Calculated properties

compound; case; method; theoretical largest energy gap near the Fermi level [eV]; theoretical E_gap (HOMO-LUMO) [eV]; measured
wurtzite AlP; O_i⁰, 48-atom simulation cell; PW91; 1.764; 1.764; undoped AlP (phase not stated): band gap 2.5 eV (indirect, at low temperature)
hexagonal CdSe; Se_i⁰, 36-atom simulation cell; PBE+D3(BJ); 0.404; 0.404; undoped CdSe (wurtzite, P63mc): band gap 1.75 eV (300 K)